DFT results

Within DFT (PBEsol), MgY2S3 (P-3m1) (remark: doubtful) is found to have an average DOS within approximately ±0.2 eV of the Fermi level of 0.255 states/eV per atom. Within DFT (PBEsol), the AuCu2Sn3 (10-10) surface (P-3m1) (thickness t = 10.9 Å) is found to have an average DOS within approximately ±0.2 eV of the Fermi level of 0.446 states/eV per atom.